Simulation summary

LDA run on ZnGeSe (space group P3m1) finished: enthalpy of formation = -0.07 eV/atom
OFR2 run on ScCo2 (space group Fd-3m), on the lattice of UCo2 finished: density of states within about 0.2 eV of the Fermi energy = 0.906 states/eV per atom, spin polarization near E_F = -32.76 %, largest single-site spin moment (m_max) = 1.087 μB
r2SCAN run on Hf2InTe4 (space group P2/m, monoclinic) finished: Debye temperature from elastic constants = 160.4 K
PBEsol run on Mn2AlPt (space group P4/mmm, tetragonal) (remark: not the ground state; without LO-TO splitting) finished: ω_max(Γ) = 329 cm^-1
HSEsol run on TiZr3SSe7 (space group P3m1, trigonal), +3.6% biaxial strain in the (0001) plane finished: theoretical band gap = 0.83 eV
r2SCAN run on LuScP2 (space group R-3m, rhombohedral) finished: cell volume per atom = 20.0 Å3/atom
r2SCAN run on La4Ni6Rh2SiGe7 (space group I-42m, tetragonal) finished: bulk modulus K = 125 GPa
r2SCAN run on Ga5AlB2N8 (space group P3m1), at 3 GPa finished: electron effective mass = 0.32 m_0